Calculated properties

With r2SCAN meta-GGA, we obtain for interstitial Cd diffusion in CoSi2 (cobalt disilicide) (space group Fm-3m, #225) a Bader charge of Cd (at the transition state) of 0.05 e, a magnetic moment of Cd (at the transition state) of 0 μB, a relaxation volume (at the transition state) of 25.8 Å³, a shortest Cd-Si distance (at the transition state) of 2.40 Å and a shortest Cd-Co distance (at the transition state) of 2.53 Å.

With HSE06 on r2SCAN geometries, we obtain for an In atom (bonded to 6 O; 2.59 Å from the defect) at interstitial H (charge -1; as a hydroxyl; nearest metals In at 2.6 Å, In at 2.6 Å, In at 2.6 Å, Ga at 2.7 Å and Zn at 2.9 Å) in non-crystalline In–Ga–Zn oxide with [In]:[Ga]:[Zn] = 5:1:6 (remark: such values missed their lab check, which had only other elements; a learned potential made the glass; it may ionize in a larger cell; metals trap two of the electrons, and in HSE06 such forms are almost never as stable as charge +1; includes a lasting rearrangement of the glass) a quadrupole coupling C_Q of ¹¹⁵In of 133 MHz.

With TASK on r2SCAN geometries, we obtain for the P-4m2 phase of Si3Ge with nitrogen substituted for 3.12% of its germanium atoms (3.8×10²⁰ dopants per cm³) (ordered alloy, periodic array of neutral dopants, at the undoped r2SCAN lattice, site symmetry m, no spin-orbit coupling) (remark: not checked against measurements) a calculated band gap of the undoped host of 0.756 eV.

With r2SCAN meta-GGA, we obtain for arsenic-substituted Al0.67Sc0.33N in the wurtzite structure at an anion-site concentration of 8.33% (stress-free, one quasi-random Al32Sc16N44As4 cell, single domain) (remark: not checked against measurements) a piezoelectric constant e33 of 1.62 C/m², a piezoelectric constant e31 of -0.53 C/m², a piezoelectric constant e15 of -0.23 C/m² and a piezoelectric constant e31,f of a clamped film of -1.23 C/m².

With r2SCAN meta-GGA, we obtain for cleavage along a (100) plane doped with Mg at Cu sites in Cu (copper) (space group Fm-3m, #225) (3.92 Mg per nm² or 1 per 4 primitive cells of the plane, neutral cell, cut between atomic planes 1.79 Å apart) (remark: this method missed its lab check) a change in the relaxed work of separation per Mg atom (its segregation energy from the crystal to the new surface, negative if it embrittles) of -0.71 eV and a relative change in the relaxed work of separation (from the pure crystal's) of -12.8 %.

With HSE06 + one-dimensional multiphonon theory, we obtain for the (V_C–S_C) defect complex in 4H-carborundum (on the hexagonal site of C and the quasi-cubic site of C, net spin 0 μB at charge +2 and 1 μB at charge +1) (remark: such values missed their lab check badly, and real capture can be far faster) a direct multiphonon capture cross-section at 300 K (hole capture at charge +1) of 2.9e-20 cm², a direct multiphonon capture cross-section at 150 K (hole capture at charge +1) of 2.1e-21 cm², a direct multiphonon capture cross-section at 450 K (hole capture at charge +1) of 1.6e-19 cm², a direct multiphonon capture coefficient at 300 K (hole capture at charge +1) of 2.7e-13 cm³/s and an activation energy of the capture cross-section near 300 K (hole capture at charge +1) of 0.10 eV.

Calculations on the attack of the HO2⁻ anion on the Si-N bond of the silicon nitride model cluster Si(NHSiH3)2(OH)-NHSiH3 in aqueous solution, cleaving it with the O-O bond of the anion preserved (3 further explicit waters, etchant at 1 mol/L, associative path) with ωB97M-V/SMD//B3LYP-D4 (remark: this method missed its lab check) yield an electronic energy of the reactant complex relative to the separated reactants of -67.0 kJ/mol, an electronic energy of the first transition state relative to the separated reactants (Si-O forms) of -34.9 kJ/mol, an electronic energy of the first intermediate relative to the separated reactants (adduct) of -57.3 kJ/mol, an electronic energy of the second transition state relative to the separated reactants (H transfer) of -15.8 kJ/mol, an electronic energy of the second intermediate relative to the separated reactants (adduct) of -40.5 kJ/mol and an electronic energy of the third intermediate relative to the separated reactants (adduct) of -41.5 kJ/mol.

With r2SCAN+rVV10, we obtain for the Co adatom on pseudomorphic 2 ML Ag/Ru(0001) (remark: this method missed its lab check on metal adatoms; a lower site may have been missed; the adatom is metastable, as it's lower once it enters or rearranges the surface; the adatom is partly embedded, or the surface buckles under it; the added element's arrangement is assumed) an adsorption energy from the free atom (negative if bound) of -2.717 eV.

Calculations on an O atom (bonded to 2 Ga and 1 Zn at 1.83 to 1.98 Å) in non-crystalline Ga-Zn oxide of metal composition Ga:Zn = 5:1 (defect-free, quenched sample 5) with HSE06 on r2SCAN geometries (remark: such values missed their lab check; a learned potential made the glass) yield a quadrupole coupling C_Q of ¹⁷O of 5.64 MHz.

Calculations on Si on Al's site next to Zn on Al's site in α-Al2O3 (space group R-3c) (charge +1, spin 1/2, about C1 symmetry, nucleus: O with 3 Al at 1.86 to 1.95 Å and 1 Zn at 2.07 Å, with the most spin) with r2SCAN on HSE06 geometries yield a quadrupole coupling eQVzz/h of ¹⁷O of -2.82 MHz and a net spin on the atom (in its Voronoi cell) of 0.176 electrons.

Calculations on gaseous AsMe2(SiMe3) (name: dimethyl(trimethylsilyl)arsine) with G0W0@ωB97X-D3(BJ)//ωB97X-D3(BJ) yield a binding energy of occupied level 7 (counted from the highest, with levels of like energy grouped) of 14.0 eV, a binding energy of occupied level 8 (counted from the highest, with levels of like energy grouped) of 14.5 eV, a binding energy of occupied level 9 (counted from the highest, with levels of like energy grouped) of 14.8 eV, a binding energy of occupied level 10 (counted from the highest, with levels of like energy grouped) of 15.3 eV and a binding energy of occupied level 11 (counted from the highest, with levels of like energy grouped) of 17.9 eV.

With HSE06+D3(BJ), we obtain for W substituting for Hf near the interface of amorphous HfO2 on single-layer WS2 (2.2 Å into the amorphous HfO2 from interface 1, at a site bonded to 7 O) (remark: one site in one model; the defect moves or rebonds away from this site) a net spin moment (charge state -2) of 0.00 μB, a length of the W atom's shortest bond, to H (charge state -2) of 1.734 Å, an intrinsic atomic orbital (IAO) charge of the W atom (charge state -2) of 1.37 e and a largest Hirshfeld spin of one atom, on W (charge state -2) of 0.21 μB.

Calculations on a Zn atom (bonded to 4 O; 2.83 Å from the defect) at an O vacancy holding one H (charge +1; as H on metal; the missing O was bonded to 2 In and 1 Zn; nearest metals In at 2.1 Å, Zn at 2.5 Å, Zn at 2.6 Å, In at 2.7 Å and Zn at 3.2 Å) in non-crystalline In–Ga–Zn oxide with [In]:[Ga]:[Zn] = 2:1:2 with LAK on r2SCAN geometries (remark: such values missed their lab check; a learned potential made the glass) yield a quadrupole coupling C_Q of ⁶⁷Zn of -23.5 MHz.

Calculations on the etch step (*Si)2(*SiH)Si(NH2) + HF(g) + HF(g) → (*Si)2SiF(NH2) + *SiH2 + HF(g) (HF breaking the Si-Si dimer bond, with a second HF as the proton's relay) on (100) face of silicon in the 2×1 reconstruction, with each dimer passivated by one NH2 and one H and NH2 confined to one side of the row (1.18 nm² cell) with r2SCAN+rVV10 (remark: the relay never takes the proton) yield a zero-point correction to the activation barrier (from the adsorbed state) of -0.16 eV and a zero-point correction to the transition-state energy (relative to the separated reactants) of 0.00 eV.

With r2SCAN meta-GGA, we obtain for the (Ta_Hf–N_O) defect complex in monoclinic hafnium(IV) oxide (on the O site with 4 Hf neighbours at a mean 2.20 Å, net spin 1 μB at charge +1 and 0 μB at charge 0, in a metastable form at charge +1) (remark: one charge is never the lowest (negative U); from an extrapolated curve; such barriers missed their lab check, and real ones can be far lower) a Marcus capture barrier (electron capture at charge +1) of 2.09 eV.

Calculations on electron-impact ion-pair formation from gas-phase MoCl5(NiPr2) yielding MoCl5⁻ and rearranged NiPr2⁺ with ωB97M-V//ωB97X-D3(BJ) (remark: not checked against measurements; far from the other functionals; spin-contaminated) yield a thermochemical threshold energy at 0 K of 1.28 eV.

Calculations on an O vacancy near the interface of amorphous HfO2 on amorphous SiO2 (model 2) (1.2 Å into the amorphous SiO2 from interface 1, total charge 0, reaction: Si-Si + H2 → Si-H + H-Si) with HISS (remark: one path at one site in one model; an end point may not be fully relaxed; may include a change elsewhere in the stack; the path dips below its end; the products have a lower arrangement; not checked against measurements) yield an energy of the final state relative to the neutral site alone and H2 in the gas of 0.40 eV.

Calculations on SiO2/Si(110) interface with a nearby oxygen vacancy (0.7 Å into the amorphous SiO2 from interface 1, total charge 0, reaction: Si-Si + H2 → Si-H + H-Si) with HISS (remark: one path at one site in one model; may include a change elsewhere in the stack; not checked against measurements) yield an energy of the initial state relative to the neutral site alone and H2 in the gas of 0.31 eV, an energy of the transition state relative to the neutral site alone and H2 in the gas of 1.88 eV and an energy of the final state relative to the neutral site alone and H2 in the gas of -0.87 eV.

With LAK on r2SCAN geometries, we obtain for an In atom (with a share of the trapped electrons; neighbours O at 2.07, 2.25, 2.27 and 2.30 Å; nearest metal In at 2.75 Å; 1.87 Å from the defect) at an O vacancy with one H 2.5 Å away (charge -1; as H on metal; the missing O was bonded to 3 In; the metals nearest to the vacant site are In at 1.6 Å, In at 1.9 Å, In at 2.2 Å, Ga at 3.2 Å and In at 3.5 Å) in non-crystalline In-Ga oxide of metal composition In:Ga = 1:1 (remark: such values missed their lab check, which had only other elements; a learned potential made the glass; metals trap two of the electrons, and in HSE06 such forms are almost never as stable as charge +1) a quadrupole coupling C_Q of ¹¹⁵In of -396 MHz and a field-gradient asymmetry η of 0.50.

With HISS, we obtain for hydrogen interstitial (H_i) in amorphous In-Sn oxide with In:Sn = 9:1 (mean over samples, Fermi level at the conduction band minimum, against ½H2) (remark: a learned potential made the glass; not checked against measurements) a formation energy at the most stable site (charge +1) of -1.31 eV and a formation energy at the most stable site (charge -1, counting only the hydride at -1) of 0.89 eV.

With ωB97M-V/SMD//B3LYP-D4, we obtain for the aqueous cleavage of the Ti-O bond of Ti(OH)3-OTi(OH)3 (a cluster model of TiO2) by HF (1 further explicit water, etchant at 1 mol/L, a path on which the metal first binds the new group) (remark: this method missed its lab check; in ωB97M-V/SMD it lies below a neighboring minimum, so is no barrier from that side; includes the metal's uptake of water; the metal may hold too few waters; forms with a further bridge, which can be much lower, were left out) a Gibbs energy of the first transition state relative to the separated reactants (Ti-F forms and H transfer, 25 °C) of 11.7 kJ/mol.

With r2SCAN meta-GGA, we obtain for interstitial Br in Pt (space group Fm-3m) (most stable site, Br next to 4 Pt) (remark: run without spin, though r2SCAN would give the crystal moments) a vibrational energy ħω of Br in the fixed host (lowest of three modes) of 36 meV, a vibrational energy ħω of Br in the fixed host (middle of three modes) of 36 meV and a vibrational energy ħω of Br in the fixed host (highest of three modes) of 36 meV.

With r2SCAN ΔSCF on r2SCAN+rVV10 geometries, we obtain for a Ta atom (in Cl3H2NTa; bonded to N and 3 Cl, and to 2 O of the surface) of the adsorbed product of the step O-TaCl4* + NH3 → O-TaCl3(NH2)* + HCl (earlier: TaCl5 binds at O-H and loses Cl as HCl) on (101) face of alpha-cristobalite SiO2 carrying 4.9 hydroxyls per square nanometre as single silanols (coverage 0.61 per nm²) (remark: not checked against measurements; the product may have lower forms; less sure for a transition metal in a compound) a core-level Ta 4f7/2 binding-energy shift (relative to Ta bonded to 5 Cl in gaseous TaCl5) of -1.12 eV, an initial-state part of the Ta 4f7/2 shift (relative to Ta bonded to 5 Cl in gaseous TaCl5) of -0.56 eV and a final-state (screening) part of the Ta 4f7/2 shift (relative to Ta bonded to 5 Cl in gaseous TaCl5) of -0.56 eV.

Calculations on gaseous Zr(OMe)3(SMe) (name: (methanethiolato)trimethoxozirconium) with binary-encounter-Bethe (BEB) theory on G0W0 levels//ωB97X-D3(BJ) (remark: not checked against measurements) yield a peak total electron-impact ionization cross section of 27.0 Å² and an electron energy at the peak of the ionization cross section of 75 eV.